Simulation summary

Ti4NbCo5 in P4/mmm by SevenNet-0 (machine-learned potential) -> elastic constant C44 22.05 GPa, Poisson's ratio (Voigt–Reuss–Hill average) 0.447
Co2NiPd3 in P3m1 by MACE-MPA-0 (machine-learned potential) -> elastic constant C44 54.15 GPa, Poisson's ratio (Voigt–Reuss–Hill average) 0.327, polycrystalline longitudinal elastic wave velocity vl 4.983 km/s, transverse elastic wave velocity in the polycrystal 2.528 km/s, Debye characteristic temperature from elastic data 354.7 K
K2TeO4 in I4/mmm by SevenNet-0 (machine-learned potential) -> elastic constant C44 22.17 GPa, Poisson's ratio (Voigt–Reuss–Hill average) 0.241, polycrystalline longitudinal elastic wave velocity vl 5.315 km/s, transverse elastic wave velocity in the polycrystal 3.106 km/s, Debye characteristic temperature from elastic data 410.0 K
AlMoN2 in P-3m1 by PET-OMat-S (machine-learned potential) -> elastic constant C44 199.5 GPa, Poisson's ratio (Voigt–Reuss–Hill average) 0.221, polycrystalline longitudinal elastic wave velocity vl 9.075 km/s, transverse elastic wave velocity in the polycrystal 5.434 km/s, Debye characteristic temperature from elastic data 850.9 K
ScPt2Cd in P4/mmm by r2SCAN (remark: doubtful: differences from other cells or methods may come from unequal k-meshes, smearings or other settings) -> elastic constant C44 62.75 GPa
Ta5Zn3 in I4/mcm by PET-MAD-S 1.6 (machine-learned potential) -> elastic constant C44 57.33 GPa, Poisson's ratio (Voigt–Reuss–Hill average) 0.312, polycrystalline longitudinal elastic wave velocity vl 4.323 km/s, transverse elastic wave velocity in the polycrystal 2.261 km/s, Debye characteristic temperature from elastic data 297.1 K
TaSiP in P4/nmm by SevenNet-l3i5 (machine-learned potential) -> elastic constant C44 100.8 GPa, Poisson's ratio (Voigt–Reuss–Hill average) 0.331, polycrystalline longitudinal elastic wave velocity vl 6.089 km/s, transverse elastic wave velocity in the polycrystal 3.063 km/s, Debye characteristic temperature from elastic data 411.4 K
HgCd5S2Te4 in P3m1 by PBEsol -> elastic constant C44 11.63 GPa, Poisson's ratio (Voigt–Reuss–Hill average) 0.362, polycrystalline longitudinal elastic wave velocity vl 3.272 km/s, transverse elastic wave velocity in the polycrystal 1.520 km/s, Debye characteristic temperature from elastic data 162.2 K
W3GaC2 in P6_3/mmc by PET-OMAD-S (machine-learned potential) -> elastic constant C44 136.2 GPa, Poisson's ratio (Voigt–Reuss–Hill average) 0.334, polycrystalline longitudinal elastic wave velocity vl 4.932 km/s, transverse elastic wave velocity in the polycrystal 2.463 km/s, Debye characteristic temperature from elastic data 357.9 K
Ta4AuHgC2 in P-6m2 by PET-OMAD-S (machine-learned potential) -> elastic constant C44 93.53 GPa, Poisson's ratio (Voigt–Reuss–Hill average) 0.299, polycrystalline longitudinal elastic wave velocity vl 4.449 km/s, transverse elastic wave velocity in the polycrystal 2.383 km/s, Debye characteristic temperature from elastic data 323.2 K
Ta3W2 in I4/mmm by EAM (force field) -> elastic constant C44 111.5 GPa, Poisson's ratio (Voigt–Reuss–Hill average) 0.319, polycrystalline longitudinal elastic wave velocity vl 4.465 km/s, transverse elastic wave velocity in the polycrystal 2.302 km/s, Debye characteristic temperature from elastic data 298.4 K [measured: Ta0.60W0.40 (alloy, A2 (bcc), Im-3m): Debye temperature = 291 K (calorimetric, low-temperature limit)]
TaPt6Ge in P4/mmm by PET-MAD-S 1.6 (machine-learned potential) -> elastic constant C44 59.73 GPa, Poisson's ratio (Voigt–Reuss–Hill average) 0.340, polycrystalline longitudinal elastic wave velocity vl 3.802 km/s, transverse elastic wave velocity in the polycrystal 1.873 km/s, Debye characteristic temperature from elastic data 251.0 K
Co3Zn2Ga in P-3m1 by PET-OMat-S (machine-learned potential) -> elastic constant C44 67.01 GPa, Poisson's ratio (Voigt–Reuss–Hill average) 0.297, polycrystalline longitudinal elastic wave velocity vl 5.530 km/s, transverse elastic wave velocity in the polycrystal 2.972 km/s, Debye characteristic temperature from elastic data 432.7 K
Ga4SbAs3 in P63mc by GFN1-xTB (tight binding) -> elastic constant C44 21.90 GPa, Poisson's ratio (Voigt–Reuss–Hill average) 0.293, HV (empirical estimate) 4.111 GPa, polycrystalline longitudinal elastic wave velocity vl 4.253 km/s, transverse elastic wave velocity in the polycrystal 2.302 km/s, Debye characteristic temperature from elastic data 260.6 K
Pu2O2Se in P-3m1 by MACE-MPA-0 (machine-learned potential) -> elastic constant C44 63.59 GPa, Poisson's ratio (Voigt–Reuss–Hill average) 0.289, polycrystalline longitudinal elastic wave velocity vl 4.014 km/s, transverse elastic wave velocity in the polycrystal 2.187 km/s, Debye characteristic temperature from elastic data 275.3 K
In4As3Sb in P-4m2 by PBEsol -> elastic constant C44 32.14 GPa, Poisson's ratio (Voigt–Reuss–Hill average) 0.301, HV (empirical estimate) 3.676 GPa, polycrystalline longitudinal elastic wave velocity vl 3.889 km/s, transverse elastic wave velocity in the polycrystal 2.074 km/s, Debye characteristic temperature from elastic data 223.1 K
V3PdCu in I4mm by PET-OMat-S (machine-learned potential) -> elastic constant C44 48.11 GPa, Poisson's ratio (Voigt–Reuss–Hill average) 0.370, polycrystalline longitudinal elastic wave velocity vl 5.522 km/s, transverse elastic wave velocity in the polycrystal 2.507 km/s, Debye characteristic temperature from elastic data 353.5 K
Y3Co2Sn4 in P-6 by PET-OMat-S (machine-learned potential) -> elastic constant C44 52.54 GPa, Poisson's ratio (Voigt–Reuss–Hill average) 0.275, polycrystalline longitudinal elastic wave velocity vl 4.388 km/s, transverse elastic wave velocity in the polycrystal 2.445 km/s, Debye characteristic temperature from elastic data 289.9 K
TiW8 in I4/mmm by MACE-MPA-0 (machine-learned potential) -> elastic constant C44 123.7 GPa, Poisson's ratio (Voigt–Reuss–Hill average) 0.321, polycrystalline longitudinal elastic wave velocity vl 5.428 km/s, transverse elastic wave velocity in the polycrystal 2.789 km/s, Debye characteristic temperature from elastic data 368.7 K
Sr2In in P-62m by PET-OMAD-S (machine-learned potential) -> elastic constant C44 15.65 GPa, Poisson's ratio (Voigt–Reuss–Hill average) 0.277, polycrystalline longitudinal elastic wave velocity vl 2.964 km/s, transverse elastic wave velocity in the polycrystal 1.645 km/s, Debye characteristic temperature from elastic data 161.3 K
ScPd6In2 in P-62m by PET-MAD-S 1.6 (machine-learned potential) -> elastic constant C44 31.97 GPa, Poisson's ratio (Voigt–Reuss–Hill average) 0.368, polycrystalline longitudinal elastic wave velocity vl 4.038 km/s, transverse elastic wave velocity in the polycrystal 1.846 km/s, Debye characteristic temperature from elastic data 242.1 K
Ba2CdB2O6 in R-3m by vdW-DF-cx -> elastic constant C44 -2.95 GPa
Cu2GaFeO4 in P-6m2 by MACE-MPA-0 (machine-learned potential) -> elastic constant C44 29.85 GPa, Poisson's ratio (Voigt–Reuss–Hill average) 0.325, polycrystalline longitudinal elastic wave velocity vl 6.019 km/s, transverse elastic wave velocity in the polycrystal 3.064 km/s, Debye characteristic temperature from elastic data 450.6 K
Ir4Rh4Zn4Al3Ge in P-42m by PET-OMAD-S (machine-learned potential) -> elastic constant C44 112.5 GPa, Poisson's ratio (Voigt–Reuss–Hill average) 0.298, polycrystalline longitudinal elastic wave velocity vl 5.203 km/s, transverse elastic wave velocity in the polycrystal 2.790 km/s, Debye characteristic temperature from elastic data 392.0 K